At the PBEsol level, NiSi (MnP-type), (011) twin boundary, Co on Si site (one segregated atom for every 0.66 nm² of boundary) (remark: not checked against measurements) shows an energy of the solute at its most stable segregation site minus that on a substitutional site in bulk NiSi of 0.14 eV.